formula  symmetry  system  theory  remark  result
NiB  #63  Li substitutional on Ni, 1 in 12  MS-B86bl  -  DOS within ~0.4 eV of E$_F$ 0.306 states/eV per atom
Al$_2$Co$_8$MoNb  #156  neutral Al monovacancy (next to 3 Al, 12 Co and 1 Nb), 36-atom cell  DFT-r2SCAN  -  DOS within ~0.4 eV of E$_F$ 0.928 states/eV per atom; spin polarization near the Fermi level -40.32 %; maximum atom-resolved spin moment 1.840 Bohr magnetons
TiTa$_2$Sr$_3$O$_9$  #164  -  DFT-r2SCAN  -  DOS within ~0.4 eV of E$_F$ 0.232 states/eV per atom
Ni$_5$Co$_5$Fe$_2$  #12  neutral interstitial H atom, 36-atom cell  DFT-r2SCAN  -  DOS within ~0.4 eV of E$_F$ 0.747 states/eV per atom; spin polarization near the Fermi level -64.52 %; total spin magnetic moment of the cell 55.21 Bohr magnetons; maximum atom-resolved spin moment 3.044 Bohr magnetons
Ag$_5$Pd  #65  -  HSE12s  -  DOS within ~0.4 eV of E$_F$ 0.226 states/eV per atom
Zn$_4$Pt$_4$Sr$_3$  #71  neutral Zn-on-Pt antisite defect (3-fold site), 33-atom cell  GAM  -  DOS within ~0.4 eV of E$_F$ 0.382 states/eV per atom
ordered Hf$_{0.5}$Zr$_{0.5}$Pd$_2$In  #187  neutral Zr monovacancy, 32-atom cell  rMS-RPBEl  -  DOS within ~0.4 eV of E$_F$ 0.597 states/eV per atom
Nb$_3$Te$_4$  #176  Cu substitutional on Nb, 1 in 12  r²SCAN+D3(BJ)  -  DOS within ~0.4 eV of E$_F$ 0.392 states/eV per atom
SnPdLu  #157  Hf substitutional on Lu, 1 in 9  HISS  -  DOS within ~0.4 eV of E$_F$ 0.267 states/eV per atom
InAu$_8$  #12  neutral interstitial C atom, 27-atom cell  DFT-HSE06  -  DOS within ~0.4 eV of E$_F$ 0.232 states/eV per atom
Ni$_2$PdPtSi$_2$  #99  neutral Ni-on-Pt antisite defect, 24-atom cell  TASK  -  DOS within ~0.4 eV of E$_F$ 0.185 states/eV per atom
Cu$_5$Pd$_3$  #65  -  DFT-HSE06  -  DOS within ~0.4 eV of E$_F$ 0.233 states/eV per atom
NbSe$_2$  #194  Sn substitutional on Nb (site 2 of 2), 1 in 12  GFN1-xTB (tight binding)  doubtful: it relaxed to a cell whose proportions differ from the given one's by over 8%  DOS within ~0.4 eV of E$_F$ 1.010 states/eV per atom
Pt3Al  P4/mbm  Zn substituting for Al, 25% Zn  HSEsol  -  DOS within ~0.4 eV of E$_F$ 0.441 states/eV per atom
Ru4Cu3Al7  P4/mmm  -  rev-vdW-DF2  -  DOS within ~0.4 eV of E$_F$ 0.358 states/eV per atom
Ge$_8$Si$_5$C$_3$  #8  -  DFT-PBEsol  -  DOS within ~0.4 eV of E$_F$ 0.157 states/eV per atom
Pt$_2$CoHf  #123  Au substitutional on Pt, 25% Au  TM  -  DOS within ~0.4 eV of E$_F$ 0.394 states/eV per atom; spin polarization near the Fermi level -59.67 %; total spin magnetic moment of the cell 0.830 Bohr magnetons; maximum atom-resolved spin moment 0.591 Bohr magnetons
Al$_8$C$_3$N$_4$  #166  Li substitutional on Al (next to 1 C and 3 N), 1 in 24  r²SCAN+rVV10  -  DOS within ~0.4 eV of E$_F$ 0.135 states/eV per atom
RuTiP  #157  S substitutional on P (next to 6 Ru and 3 Ti), 1 in 9  r²SCAN+D3(BJ)-ATM  -  DOS within ~0.4 eV of E$_F$ 0.586 states/eV per atom
PdTa$_2$Ti$_5$  #42  neutral Ta monovacancy, 32-atom cell  DFT-HSE06  -  DOS within ~0.4 eV of E$_F$ 0.903 states/eV per atom
Zr2Ti2VC5  R-3m  B substituting for C (next to 3 Ti and 3 Zr), 1 in 20  SOGGA  -  DOS within ~0.4 eV of E$_F$ 0.273 states/eV per atom
Rh4CuZnGa2  P4/mmm  neutral Zn-on-Rh antisite, 32-atom cell  BEEF-vdW  -  DOS within ~0.4 eV of E$_F$ 0.491 states/eV per atom
In$_5$S$_7$  #12  -  MS-B86bl  -  DOS within ~0.4 eV of E$_F$ 0.157 states/eV per atom
Cu3AsS4  P-43m  neutral Zn interstitial, 32-atom cell  DFT-HSE06  doubtful: a label or description may not fit the structure that was computed  DOS within ~0.4 eV of E$_F$ 0.150 states/eV per atom
Ga$_3$AuV$_{12}$  #47  neutral Au-on-Ga antisite defect (site 1 of 2), 32-atom cell  DFT-PBEsol  -  DOS within ~0.4 eV of E$_F$ 1.310 states/eV per atom
Ni$_2$Rh$_3$Hf$_3$B  #189  neutral Rh-on-Ni antisite defect, 27-atom cell  DFT-PBEsol  -  DOS within ~0.4 eV of E$_F$ 0.483 states/eV per atom
Al$_4$Cu$_3$  #166  Sn substitutional on Al (next to 6 Al and 6 Cu), 6.25% Sn  r²SCAN+D3(BJ)-ATM  -  DOS within ~0.4 eV of E$_F$ 0.292 states/eV per atom
RhCo2Ni  P4mm  neutral Rh vacancy, 32-atom cell  DFT-r2SCAN  -  DOS within ~0.4 eV of E$_F$ 0.944 states/eV per atom; spin polarization near the Fermi level -60.80 %; total spin magnetic moment of the cell 42.61 Bohr magnetons; maximum atom-resolved spin moment 2.047 Bohr magnetons
Co$_2$CaSi$_2$N  #139  P substitutional on N, 1 in 5  optPBE-vdW  -  DOS within ~0.4 eV of E$_F$ 0.424 states/eV per atom
U$_2$SbN$_2$  #164  S substitutional on Sb, 1 in 6  DFT (LDA)  -  DOS within ~0.4 eV of E$_F$ 1.904 states/eV per atom; spin polarization near the Fermi level 50.49 %; total spin magnetic moment of the cell 15.66 Bohr magnetons; maximum atom-resolved spin moment 1.048 Bohr magnetons
V$_2$PtS$_6$  -  Ti substitutional on vanadium in a sheet, 1 in 6  vdW-DF2  -  DOS within ~0.4 eV of E$_F$ 0.258 states/eV per atom
Ni$_3$PdCo$_3$  #107  neutral Ni monovacancy (next to 8 Co and 4 Ni), 35-atom cell  BEEF-vdW  -  DOS within ~0.4 eV of E$_F$ 1.224 states/eV per atom; spin polarization near the Fermi level -69.74 %; total spin magnetic moment of the cell 35.67 Bohr magnetons; maximum atom-resolved spin moment 1.833 Bohr magnetons